Computed values

Q: What does PBEsol give for ordered W0.5Mo0.5O3 (P4mm, No. 99)?
A: The formation energy per atom is -2.10 eV atom⁻¹.